Relaxed structures from a DFT study of Cu on Ga's site at the P core of the 30° Shockley partial in GaP (F-43m)

They can include metastable forms and reference structures, such as a clean host or a free molecule. Learned potentials proposed many of the starting structures, and made any amorphous part.

The defect in the dipole's cell (CuGa287P288), relaxed in r2SCAN:
576
Lattice="20.6184 -18.908 0.9328 19.5518 18.908 -0.8187 0 0 15.4207" pbc="T T T"
P 12.016 9.044 -0.342
Ga 27.617 9.836 -0.274
P 16.532 5.894 -0.173
Ga 25.434 6.678 -0.189
P 18.738 9.032 -0.155
P 25.408 9.029 -0.196
Ga 14.26 9.823 -0.225
P 14.286 12.193 -0.202
P 21.065 2.74 -0.062
Ga 16.59 3.536 -0.109
Ga 23.278 3.531 -0.083
P 23.219 5.886 -0.14
Ga 18.762 6.673 -0.141
Ga 20.966 9.814 -0.148
P 20.968 12.173 -0.114
Ga 16.53 12.97 -0.129
Ga 23.191 12.959 -0.142
P 23.219 15.315 -0.063
P 16.594 15.334 -0.049
Ga 18.841 16.132 -0.021
P 12.464 -0.442 0.142
Ga 14.614 0.39 0.053
Ga 21.174 0.382 0.05
Ga 12.417 -2.808 0.238
Ga 25.82 -2.753 0.24
P 28.167 -6.675 0.393
Ga 10.287 -5.998 0.425
P 10.243 -3.692 0.387
P 30.426 -3.457 0.401
Ga 30.406 -5.848 0.486
P 8.06 -6.741 0.569
Ga 5.889 -2.819 0.663
Ga 32.696 -2.705 0.82
P 5.921 -0.43 0.823
Ga 3.78 0.412 0.927
P 39.634 -0.406 1.051
Ga 37.43 0.399 1.104
P 32.86 -0.354 1.209
P 4.066 2.766 1.156
Ga 6.338 3.536 1.22
P 6.387 5.901 1.321
Ga 33.164 3.615 1.437
P 33.2 5.96 1.47
Ga 8.641 6.658 1.501
P 9.214 -0.583 1.628
P 10.986 2.698 1.623
P 30.954 2.888 1.612
Ga 28.755 6.736 1.616
P 28.741 9.077 1.632
Ga 10.894 9.854 1.561
Ga 13.209 3.527 1.732
P 13.162 5.892 1.659
P 26.557 5.904 1.729
Ga 15.398 6.676 1.739
P 15.385 9.04 1.716
Ga 24.3 9.816 1.74
P 17.721 2.744 1.842
P 24.402 2.746 1.848
Ga 26.606 3.546 1.791
P 19.883 5.887 1.796
Ga 22.105 6.672 1.788
P 22.079 9.029 1.777
Ga 17.621 9.82 1.769
P 17.636 12.183 1.802
P 24.296 12.17 1.77
Ga 19.869 12.969 1.822
P 28.887 -0.394 1.904
Ga 19.943 3.528 1.855
P 19.92 15.331 1.902
Ga 22.152 16.127 1.886
P 15.647 -0.4 2.033
P 22.319 -0.406 1.981
Ga 11.301 0.37 2
Ga 17.857 0.388 1.995
Ga 24.526 0.388 1.953
P 18.011 -16.141 2.112
Ga 20.239 -15.345 2.083
P 20.228 -3.545 2.105
Ga 15.747 -2.76 2.116
Ga 22.45 -2.763 2.113
P 20.298 -12.984 2.16
Ga 15.866 -12.175 2.216
Ga 22.532 -12.201 2.173
P 15.866 -9.822 2.237
P 22.55 -9.837 2.201
Ga 24.786 -9.057 2.247
Ga 18.087 -9.041 2.198
P 18.063 -6.684 2.181
P 24.776 -6.693 2.221
Ga 20.286 -5.904 2.17
P 13.534 -3.561 2.191
P 26.971 -3.54 2.206
Ga 30.94 0.63 2.237
Ga 13.598 -5.914 2.25
Ga 27.012 -5.904 2.293
Ga 9.184 -2.874 2.295
Ga 29.201 -2.717 2.25
P 29.279 -9.866 2.394
Ga 11.409 -9.053 2.357
P 11.386 -6.703 2.374
P 31.534 -6.67 2.447
Ga 6.961 -5.952 2.511
Ga 33.786 -5.914 2.649
P 6.969 -3.603 2.575
Ga 7.224 0.382 2.632
P 33.841 -3.549 2.728
Ga 36.109 -2.778 2.821
P 2.735 -0.41 2.858
Ga 0.539 0.401 2.91
P 36.337 -0.417 3.018
Ga 34.149 0.37 3.105
P 7.498 2.708 3.14
P 34.251 2.759 3.315
Ga 32.095 6.735 3.416
Ga 9.778 3.439 3.476
P 9.774 5.833 3.46
P 29.859 6.021 3.541
P 12.015 9.041 3.514
Ga 29.883 3.702 3.552
Ga 12.012 6.659 3.562
Ga 14.257 9.824 3.632
Ga 27.632 9.839 3.579
P 14.348 2.74 3.702
P 27.728 2.759 3.706
Ga 16.583 3.527 3.75
P 16.526 5.888 3.682
P 23.229 5.89 3.714
Ga 18.758 6.671 3.715
Ga 25.444 6.686 3.663
P 18.74 9.033 3.699
P 25.416 9.04 3.658
Ga 20.969 9.819 3.707
P 14.279 12.194 3.656
P 20.98 12.181 3.739
Ga 16.523 12.969 3.732
Ga 23.207 12.97 3.713
Ga 27.798 0.379 3.847
P 21.074 2.743 3.792
Ga 23.286 3.532 3.77
P 16.579 15.332 3.818
P 23.256 15.334 3.788
Ga 18.821 16.129 3.843
P 19.004 -0.402 3.915
P 25.607 -0.407 3.916
Ga 14.471 0.387 3.934
Ga 21.21 0.386 3.901
P 21.335 -16.139 4.006
Ga 23.578 -15.345 4.019
P 16.887 -3.547 4.041
Ga 19.103 -2.76 4.02
P 12.234 -0.419 4.042
Ga 16.909 -15.342 4.057
P 16.964 -12.98 4.126
P 23.643 -12.983 4.104
Ga 19.188 -12.193 4.095
P 19.199 -9.832 4.123
Ga 21.428 -9.05 4.124
P 21.409 -6.689 4.106
Ga 16.946 -5.903 4.108
Ga 23.64 -5.911 4.134
P 23.585 -3.551 4.062
Ga 12.429 -2.775 4.124
Ga 25.813 -2.759 4.099
Ga 25.887 -12.204 4.17
P 25.916 -9.835 4.188
Ga 14.756 -9.044 4.175
P 14.731 -6.693 4.162
P 28.171 -6.67 4.246
P 30.442 -3.447 4.245
P 12.542 -9.833 4.253
Ga 28.16 -9.05 4.295
Ga 10.258 -5.894 4.306
Ga 30.412 -5.839 4.337
P 10.213 -3.51 4.316
P 8.06 -6.719 4.428
Ga 5.937 -2.792 4.544
P 6.186 -0.422 4.638
Ga 32.734 -2.737 4.66
Ga 31.01 0.626 4.728
Ga 3.944 0.391 4.752
P 39.585 -0.409 4.928
Ga 37.391 0.402 4.988
P 4.091 2.757 5.001
P 33.063 -0.411 5.052
Ga 6.351 3.527 5.062
P 6.395 5.897 5.165
Ga 33.19 3.621 5.263
P 33.21 5.965 5.323
Ga 8.645 6.657 5.349
P 30.996 2.871 5.426
Ga 10.894 9.856 5.415
P 10.942 2.669 5.504
P 13.149 5.873 5.519
Ga 28.754 6.741 5.492
P 28.743 9.081 5.496
Ga 13.19 3.501 5.598
Ga 26.605 3.549 5.619
P 19.885 5.888 5.649
P 26.556 5.907 5.585
Ga 15.39 6.665 5.594
Ga 22.107 6.672 5.64
P 15.382 9.032 5.569
P 22.078 9.028 5.631
Ga 17.62 9.815 5.624
Ga 24.299 9.811 5.596
P 24.29 12.164 5.63
P 29.074 -0.341 5.747
P 17.727 2.746 5.694
P 24.402 2.747 5.705
Ga 19.947 3.53 5.707
P 17.64 12.178 5.654
Ga 19.873 12.967 5.674
P 19.929 15.33 5.75
Ga 22.159 16.133 5.733
P 15.672 -0.405 5.832
Ga 17.873 0.39 5.816
Ga 24.514 0.389 5.833
Ga 20.231 -15.341 5.942
P 22.31 -0.406 5.856
P 18.002 -16.139 5.97
P 20.295 -12.98 6.016
Ga 22.528 -12.192 6.03
P 18.063 -6.682 6.04
Ga 20.286 -5.903 6.027
P 13.575 -3.566 6.028
P 20.227 -3.544 5.964
Ga 15.776 -2.764 5.964
Ga 22.45 -2.763 5.97
Ga 11.176 0.358 6.047
Ga 15.873 -12.171 6.068
P 15.869 -9.819 6.096
P 22.551 -9.829 6.056
Ga 18.089 -9.039 6.055
Ga 24.788 -9.049 6.104
P 24.784 -6.683 6.076
Ga 13.614 -5.923 6.094
Ga 27.023 -5.89 6.145
P 26.995 -3.521 6.055
Ga 29.23 -2.682 6.091
P 29.281 -9.867 6.246
Ga 11.42 -9.073 6.186
P 11.407 -6.731 6.178
P 31.531 -6.667 6.302
Ga 6.955 -5.97 6.383
Ga 9.16 -2.89 6.367
Ga 33.784 -5.916 6.513
P 6.95 -3.624 6.465
P 33.834 -3.549 6.602
Ga 36.099 -2.769 6.69
P 2.767 -0.403 6.656
Ga 0.567 0.402 6.724
Ga 7.085 0.401 6.69
P 36.283 -0.403 6.915
Ga 34.087 0.435 7.003
P 7.463 2.734 7.015
P 9.159 -0.601 7.064
P 34.245 2.795 7.177
Ga 9.758 3.458 7.35
P 9.766 5.844 7.317
Ga 32.094 6.738 7.268
Ga 29.892 3.603 7.373
P 29.879 5.955 7.39
Ga 12.008 6.661 7.418
P 12.015 9.042 7.367
Ga 27.622 9.835 7.437
P 16.532 5.896 7.537
Ga 25.436 6.679 7.518
P 25.411 9.032 7.514
Ga 14.26 9.819 7.486
P 14.288 12.188 7.509
Ga 27.898 0.432 7.641
P 14.371 2.74 7.556
P 21.068 2.742 7.648
P 27.715 2.778 7.556
Ga 16.593 3.538 7.601
Ga 23.281 3.533 7.623
P 23.221 5.889 7.57
Ga 18.762 6.674 7.569
P 18.739 9.034 7.555
Ga 20.968 9.816 7.563
P 20.972 12.175 7.596
Ga 16.532 12.968 7.584
Ga 23.195 12.959 7.573
P 23.222 15.317 7.648
P 16.6 15.331 7.667
Ga 18.848 16.131 7.699
P 18.966 -0.399 7.778
P 25.687 -0.394 7.754
Ga 14.622 0.392 7.766
Ga 21.178 0.385 7.762
P 21.344 -16.139 7.853
Ga 16.917 -15.336 7.919
Ga 23.587 -15.347 7.866
P 16.886 -3.542 7.906
P 23.597 -3.542 7.916
Ga 19.099 -2.757 7.88
Ga 25.828 -2.751 7.946
P 12.469 -0.444 7.856
P 16.966 -12.975 7.984
P 23.646 -12.984 7.952
Ga 19.19 -12.19 7.953
Ga 25.892 -12.214 8.021
P 19.203 -9.829 7.979
P 25.917 -9.841 8.042
Ga 14.749 -9.041 8.032
Ga 21.431 -9.046 7.981
P 14.723 -6.687 8.025
P 21.415 -6.685 7.962
Ga 16.94 -5.9 7.967
Ga 23.647 -5.904 7.988
Ga 12.495 -2.813 7.976
P 12.528 -9.82 8.115
Ga 28.159 -9.055 8.148
P 28.168 -6.673 8.101
P 10.352 -3.748 8.146
P 30.424 -3.453 8.104
Ga 10.322 -6.059 8.154
Ga 30.407 -5.847 8.194
P 8.072 -6.736 8.284
Ga 5.88 -2.796 8.419
Ga 32.696 -2.734 8.522
P 5.915 -0.417 8.544
Ga 3.768 0.417 8.645
P 39.647 -0.408 8.773
Ga 37.448 0.399 8.823
P 32.911 -0.374 8.903
P 4.063 2.769 8.867
Ga 6.337 3.533 8.937
P 6.387 5.899 9.032
Ga 33.195 3.628 9.137
P 33.206 5.969 9.18
Ga 8.64 6.657 9.211
P 9.221 -0.624 9.329
P 10.983 2.692 9.336
P 30.974 2.915 9.333
Ga 28.756 6.739 9.322
P 28.744 9.079 9.345
Ga 10.894 9.851 9.27
Ga 13.209 3.525 9.444
P 13.16 5.889 9.369
P 26.558 5.908 9.438
Ga 15.398 6.675 9.45
P 15.386 9.039 9.427
Ga 26.602 3.552 9.488
P 19.883 5.889 9.505
Ga 22.105 6.673 9.497
P 22.08 9.03 9.486
Ga 17.622 9.819 9.481
Ga 24.301 9.816 9.451
P 17.64 12.182 9.513
P 24.299 12.17 9.481
Ga 19.873 12.968 9.535
P 17.721 2.746 9.553
P 24.402 2.748 9.556
Ga 19.943 3.531 9.563
P 19.937 15.33 9.619
Ga 22.176 16.124 9.614
P 15.645 -0.399 9.748
P 22.325 -0.404 9.69
P 28.921 -0.393 9.658
Ga 11.303 0.364 9.719
Ga 17.853 0.391 9.705
Ga 24.533 0.391 9.658
Ga 30.979 0.639 9.742
P 18.018 -16.14 9.823
Ga 20.245 -15.343 9.797
P 20.231 -3.543 9.818
Ga 15.773 -2.759 9.835
Ga 22.454 -2.761 9.823
P 20.3 -12.982 9.871
Ga 15.873 -12.17 9.925
Ga 22.533 -12.198 9.885
P 15.868 -9.818 9.95
P 22.551 -9.835 9.912
Ga 18.089 -9.039 9.909
P 18.065 -6.682 9.894
P 24.779 -6.689 9.932
Ga 20.288 -5.901 9.881
P 13.577 -3.558 9.919
P 26.979 -3.535 9.916
Ga 24.788 -9.055 9.958
Ga 13.604 -5.915 9.963
Ga 27.016 -5.902 10.003
Ga 9.237 -2.921 10.034
Ga 29.218 -2.736 9.971
P 29.279 -9.867 10.103
Ga 11.419 -9.063 10.074
P 11.402 -6.723 10.104
P 31.533 -6.673 10.155
Ga 6.966 -5.957 10.234
P 7 -3.61 10.287
Ga 33.787 -5.923 10.359
P 33.841 -3.555 10.437
Ga 7.229 0.37 10.357
Ga 36.11 -2.782 10.532
P 2.743 -0.412 10.581
Ga 0.547 0.399 10.63
P 36.332 -0.418 10.732
Ga 34.157 0.397 10.806
P 7.505 2.7 10.849
P 34.261 2.772 11.026
Ga 32.099 6.737 11.13
Ga 9.784 3.442 11.193
P 9.774 5.835 11.169
P 12.015 9.041 11.224
Ga 29.859 3.706 11.26
P 29.86 6.023 11.25
Ga 12.012 6.659 11.273
Ga 14.258 9.824 11.343
Ga 27.631 9.853 11.29
P 14.347 2.739 11.413
P 27.712 2.771 11.418
P 16.526 5.888 11.393
P 23.227 5.892 11.423
Ga 18.758 6.671 11.425
Ga 25.441 6.69 11.371
P 18.741 9.032 11.41
P 25.418 9.043 11.368
Ga 20.97 9.819 11.418
P 14.28 12.194 11.368
P 20.984 12.181 11.449
Ga 16.524 12.968 11.442
Ga 23.213 12.97 11.429
P 21.071 2.743 11.5
Ga 16.581 3.526 11.46
Ga 23.282 3.535 11.477
P 16.581 15.332 11.528
P 23.301 15.331 11.51
P 19.001 -0.403 11.623
P 25.609 -0.407 11.625
Ga 14.45 0.383 11.646
Ga 21.204 0.387 11.606
Ga 27.788 0.404 11.567
Ga 18.825 16.127 11.553
P 21.339 -16.14 11.719
Ga 23.582 -15.347 11.736
Ga 19.105 -2.76 11.736
Ga 16.925 -15.337 11.769
P 16.966 -12.976 11.838
P 23.644 -12.984 11.816
Ga 19.191 -12.19 11.807
P 19.2 -9.829 11.834
Ga 21.429 -9.048 11.836
P 21.41 -6.687 11.818
Ga 16.945 -5.903 11.822
Ga 23.641 -5.91 11.845
P 16.893 -3.546 11.764
P 23.588 -3.549 11.774
Ga 12.392 -2.786 11.816
Ga 25.817 -2.761 11.811
P 12.215 -0.418 11.767
Ga 25.888 -12.207 11.883
P 25.915 -9.837 11.899
Ga 14.755 -9.04 11.889
P 14.731 -6.69 11.88
P 12.542 -9.834 11.974
Ga 28.159 -9.055 12.005
P 28.168 -6.674 11.957
Ga 10.256 -5.84 12.008
P 30.436 -3.465 11.964
P 8.066 -6.71 12.147
Ga 30.411 -5.858 12.051
P 10.198 -3.485 12.078
Ga 6.02 -2.816 12.306
Ga 32.719 -2.759 12.363
P 6.206 -0.436 12.364
Ga 3.966 0.382 12.469
P 39.58 -0.41 12.64
Ga 30.968 0.638 12.642
P 33.02 -0.41 12.719
Ga 37.384 0.403 12.703
P 4.098 2.751 12.713
Ga 6.359 3.518 12.778
P 6.398 5.891 12.876
Ga 33.201 3.625 12.977
P 33.206 5.966 13.038
P 30.985 2.9 13.137
Ga 8.646 6.657 13.06
Ga 10.895 9.853 13.126
P 10.943 2.676 13.211
P 13.151 5.876 13.229
Ga 28.749 6.748 13.202
P 28.739 9.085 13.205
Ga 13.185 3.504 13.306
Ga 26.59 3.558 13.339
P 26.551 5.912 13.295
Ga 15.391 6.667 13.305
P 15.383 9.033 13.28
P 22.075 9.023 13.342
Ga 17.621 9.815 13.334
Ga 24.294 9.807 13.306
P 24.285 12.154 13.343
P 17.724 2.744 13.404
P 24.392 2.747 13.413
Ga 19.944 3.528 13.417
P 19.882 5.885 13.359
Ga 22.104 6.668 13.351
P 17.641 12.178 13.364
Ga 19.875 12.967 13.384
Ga 22.171 16.127 13.439
P 15.664 -0.406 13.54
P 29.023 -0.364 13.472
Ga 17.865 0.388 13.524
Ga 24.498 0.39 13.538
P 19.934 15.329 13.457
P 22.299 -0.408 13.559
P 18.003 -16.139 13.685
Ga 20.235 -15.342 13.655
P 20.295 -12.981 13.728
Ga 22.528 -12.193 13.742
Ga 20.284 -5.904 13.739
P 13.55 -3.558 13.735
P 20.226 -3.546 13.679
Ga 15.754 -2.765 13.677
Ga 22.447 -2.764 13.682
Ga 15.873 -12.171 13.781
P 15.866 -9.819 13.809
P 22.551 -9.831 13.767
Ga 24.788 -9.051 13.815
Ga 18.088 -9.04 13.767
P 18.061 -6.683 13.753
P 24.783 -6.685 13.788
Ga 13.597 -5.911 13.806
P 26.99 -3.525 13.771
Ga 29.232 -2.713 13.819
Ga 11.12 0.355 13.781
Ga 11.411 -9.052 13.899
P 11.389 -6.711 13.888
Ga 27.021 -5.895 13.859
P 29.281 -9.868 13.957
P 31.531 -6.672 14.016
Cu 9.173 -2.822 14.014
Ga 6.938 -5.942 14.094
Ga 33.781 -5.911 14.222
P 7.066 -3.632 14.221
P 33.824 -3.54 14.314
Ga 36.09 -2.768 14.395
P 2.77 -0.407 14.363
Ga 0.57 0.4 14.432
Ga 7.139 0.381 14.41
P 36.245 -0.399 14.613
Ga 34.037 0.437 14.737
P 7.47 2.728 14.729
P 9.18 -0.666 14.785
P 34.233 2.794 14.895
P 9.768 5.848 15.029
Ga 32.087 6.741 14.986
Ga 9.758 3.461 15.054
Ga 29.874 3.608 15.115
P 29.871 5.959 15.096
Ga 12.009 6.663 15.128
P 14.368 2.739 15.264
P 27.699 2.777 15.263
Ga 27.853 0.429 15.376
P 18.962 -0.401 15.485
P 25.653 -0.398 15.454
P 21.347 -16.141 15.564
Ga 23.591 -15.351 15.576
Ga 16.909 -15.338 15.63
P 16.872 -3.543 15.616
P 23.592 -3.546 15.627
Ga 19.089 -2.759 15.591
P 16.962 -12.978 15.695
P 23.648 -12.987 15.662
Ga 19.188 -12.192 15.664
Ga 25.894 -12.216 15.729
P 19.201 -9.832 15.689
Ga 14.744 -9.039 15.744
Ga 21.43 -9.049 15.692
P 14.715 -6.685 15.733
P 21.413 -6.688 15.672
Ga 16.933 -5.901 15.678
Ga 23.644 -5.908 15.699
P 12.521 -9.815 15.824
P 25.917 -9.844 15.752
Ga 28.159 -9.057 15.859
